Computed values

| compound | symmetry | case | functional | remark | result |
|---|---|---|---|---|---|
| ZrHfSe$_{4}$ | P2$_{1}$/m | - | HSE06@PBE | - | calculated minimum vertical band gap 1.340 eV |
| TaScPb$_{2}$O$_{6}$ | P4/mmm | fixed Ba$_{2}$ScTaO$_{6}$ cell | LDA | - | mean nearest-neighbor separation 2.149 Å; average distance from the Pb site to its 12 nearest neighbors 2.896 Å |
| AuCu2Sn | Pmmn | - | PBEsol | - | near-Fermi-level density of states (DOS, window half-width ≈ 0.2 eV) 0.258 states/eV per atom |
| CrSbS3 | P3m1 | - | PBE | doubtful: it includes the strain energy of another functional's geometry | heat of formation -0.3 eV/atom |
| Li$_{2}$ReCl$_{6}$ | R-3 | - | LDA | not the ground state | directionally averaged hole effective mass (harmonic mean) 2.058 m_e; maximum spin magnetic moment on a single atom 2.225 Bohr magnetons |
| VInSe$_{4}$ | Pmn2$_{1}$ | +1.6% isotropic strain within the (001) plane | PBE+D3(BJ) | - | a 3.520 Å; b 6.846 Å; unit-cell edge length c 11.13 Å; ρ$_{calc}$ 5.962 g/cc; mean nearest-neighbor separation 2.520 Å; shortest V–neighbor distance in the first coordination shell 2.415 Å |
| WSSe | P3m1 | +1.5% uniaxial strain along [11-20] | GFN1-xTB (tight binding) | - | directionally averaged hole effective mass (harmonic mean) 0.785 m_e; elastic strain energy 2.236 meV atom⁻¹; uniaxial stress σ (positive in tension) 2.627 GPa |
| Ga$_{2}$InN$_{3}$ | P3m1 | - | TPSS | - | calculated minimum vertical band gap 0.419 eV |
| rock-salt PbSe | Fm-3m | uniaxial strain ε = -1.6% along [110] | GFN1-xTB (tight binding) | - | elastic strain energy 1.323 meV atom⁻¹; uniaxial stress σ (positive in tension) -1.046 GPa |
| Sn$_{2}$CoCu$_{2}$Ag$_{3}$ | R3m | - | PBEsol | - | ρ$_{calc}$ 9.721 g/cc; mean nearest-neighbor separation 2.688 Å; a 4.466 Å; unit-cell edge length c 22.16 Å; average distance from the Co site to its 8 nearest neighbors 2.720 Å |
| Sr2MnCrO6 | P4/mmm | - | PBEsol | - | near-Fermi-level density of states (DOS, window half-width ≈ 0.2 eV) 0.435 states/eV per atom; near-E$_{F}$ spin polarization 93.82 %; maximum spin magnetic moment on a single atom 2.553 Bohr magnetons |
| Ag$_{2}$KPS$_{4}$ | I-42m | - | PET-OMAD-S (machine-learned potential) | - | lowest optical phonon frequency at Γ (imaginary shown as negative) 28.93 1/cm |